HSE06+BSE predicts that the (100) surface plane of strontium telluride SrTe3 [P-42_1m, no. 113] (3.9-Å-thick slab) has a binding energy E_bind of the lowest momentum-direct exciton of 0.719 eV and a spectral position of the lowest-energy bright exciton of 1.391 eV.
rev-vdW-DF2 gives S5 Ta4 Te3 [Pm, no. 6] a ρ_calc of 7.894 g/cm3, a mean nearest-neighbour (NN) spacing of 2.541 angstrom, a lattice constant a of 5.947 angstrom, a lattice constant b of 3.439 angstrom, a unit cell dimension c of 13.32 angstrom and a conventional unit-cell parameter β of 102.0 degrees.
PBEsol predicts that the (110) surface plane of lead cadmium sulfide Pb4CdS5 [I4, no. 79] (12.9-Å-thick slab) has an ionization energy of 4.45 eV.
HSEsol predicts that the (110) surface plane of Ti4IrAu intermetallic [P4/mmm, no. 123] (8.6-Å-thick slab) (remark: doubtful: it includes the strain energy of another functional's geometry) has a γ_surf of 2.40 J/m^2.
LDA gives the (11-20) surface of K2MgCoH6 [P-3m1] (5.7 Å film) an average DOS within approximately ±0.2 eV of the Fermi level of 0.451 states/eV per atom.
HISS predicts that an Al substitutional on In in Sc3Pd2In3 intermetallic [P-62m, no. 189] (site fraction 1/9) has an average DOS within approximately ±0.4 eV of the Fermi level of 0.440 states/eV per atom.
r2SCAN gives a Co substitutional on Sn in Sr2PbO4-type Cd2SnO4 (site fraction 1/4) a total spin moment per cell of 1 μ_B and a largest atomic spin magnetic moment of 0.901 μ_B.
r²SCAN+D3(BJ) gives a 2D form of Hf1 S2 Se2 Ta1 [P2/m, no. 10] (1-layer slab) an average DOS within approximately ±0.2 eV of the Fermi level of 0.355 states/eV per atom.
vdW-DF2 predicts that a Te substitutional on S (site 1 of 4) in 6R-TaS2 [R3m, no. 160] (site fraction 1/16) (remark: doubtful: the cells may differ in a second way, such as a distortion that only some of them made, so their differences needn't come from the stated change) has an average DOS within approximately ±0.4 eV of the Fermi level of 0.527 states/eV per atom.
SevenNet-0 (machine-learned potential) gives a neutral Pt vacancy (next to 4 Au and 8 Pt) in Pt4NiAu [P4/mmm] (24-atom cell, from the pure elements) a formation energy of 0.32 eV.
HSE06+D3 predicts that a 2D form of silver hafnium chloride Ag2HfCl6 [P-31m, no. 162] (4-layer stack) (remark: doubtful: the cell may not be fully relaxed) has an electron affinity (EA) of 3.90 eV.
vdW-DF-cx gives a S substitutional on P in chromium phosphide CrP [P-6m2, no. 187] (S doping level: 5.56%) an average DOS within approximately ±0.4 eV of the Fermi level of 0.583 states/eV per atom.
vdW-DF3-opt2 gives a neutral S interstitial in Pt4 S2 Se3 Te3 [P1, no. 1] (24 atoms per supercell, pure elements as reference) (remark: doubtful: it includes the strain energy of another functional's geometry) a formation energy of 1.16 eV.
HSEsol gives a Fe substitutional on Ni in magnesium lanthanum nickel silicide MgLaNi2Si2 [C2/m, no. 12] (site fraction 1/8) an average DOS within approximately ±0.4 eV of the Fermi level of 0.425 states/eV per atom, a spin polarisation of the electronic states near the Fermi level of 8.24 %, a total spin moment per cell of 2.325 μ_B and a largest atomic spin magnetic moment of 2.704 μ_B.
MACE-MPA-0 (machine-learned potential) gives a Ta substitutional on Ni in B2 NiMn (site fraction 1/16) a substitution energy of 0.55 eV.
HSE06 gives a neutral B interstitial in Ti5Si3 [I4/mcm] (32-atom cell) an average DOS within approximately ±0.4 eV of the Fermi level of 0.684 states/eV per atom.